Simulation summary

Within GGA-PBEsol, KTa4O9F3 (P213) is found to have an energy of formation of -2.96 eV/atom.

rhombohedral Cr2S3 (R-3) was studied in r²SCAN, where its energy of formation equals -1.04 eV/atom. In experiments on Cr2S3 (phase not stated), the formation enthalpy is -432.3 kJ/mol, or -0.8961 eV/atom (298.15 K).

Within r2SCAN+D4, Bi2OS2 (P4/nmm) is found to have an energy of formation of -0.78 eV/atom.

Within rev-vdW-DF2, orthorhombic TiHO (Pmmn) is found to have an energy of formation of -1.67 eV/atom.

Within r2SCAN+rVV10, orthorhombic Pa3LiS8 (Amm2) is found to have an energy of formation of -1.65 eV/atom.

orthorhombic CuLa2RbTeSe3 (Cmcm) was studied in r²SCAN, where its energy of formation equals -1.75 eV/atom.

orthorhombic VCuO3 (Fmmm) was studied in r2SCAN+rVV10, where its energy of formation equals -1.85 eV/atom.

Within r²SCAN, tetragonal VHfH3 (P4/nmm) is found to have an energy of formation of -0.40 eV/atom.

Within r²SCAN, tetragonal Al2SrTe4 (I422) is found to have an energy of formation of -1.00 eV/atom.

orthorhombic Tc2Mo2AcGe2 (Cmmm) was studied in GGA-PBE, where its energy of formation equals -0.25 eV/atom.

Within r2SCAN+rVV10, monoclinic Th2ScTe4 (C2/m) is found to have an energy of formation of -1.34 eV/atom.

triclinic Sn2InCsTe6 (P1) was studied in r²SCAN, where its energy of formation equals -0.50 eV/atom.

hexagonal ReMo4P5 (P-6m2) was studied in r²SCAN, where its energy of formation equals -0.61 eV/atom.

Within r²SCAN, TiCrRh2 (Fm-3m) is found to have an energy of formation of -0.51 eV/atom.

Within r²SCAN, cubic Be3Ru (Fm-3m) is found to have an energy of formation of -0.22 eV/atom.

Within r²SCAN, hexagonal ZnNiCe (P-62m) is found to have an energy of formation of -0.37 eV/atom.

Within r²SCAN, tetragonal PtRh2Hf (P4/mmm) is found to have an energy of formation of -0.95 eV/atom.

Within r2SCAN+rVV10, MnGeS2 (P4/mmm) is found to have an energy of formation of -0.62 eV/atom.

Within r2SCAN+rVV10, tetragonal InTlAs2 (P-4m2) is found to have an energy of formation of -0.13 eV/atom.

orthorhombic WLiSbO6 (Pbcn) was studied in r2SCAN+rVV10, where its energy of formation equals -2.08 eV/atom.

Within r²SCAN, K2PtI6 (Fm-3m) is found to have an energy of formation of -0.87 eV/atom.

Within r2SCAN+rVV10, SrV2O6 (C2/m) is found to have an energy of formation of -2.83 eV/atom.

Within r²SCAN, rhombohedral Hf3KN4 (R-3m) is found to have an energy of formation of -1.66 eV/atom.

hexagonal PtThSi (P63/mmc) was studied in r²SCAN, where its energy of formation equals -1.25 eV/atom.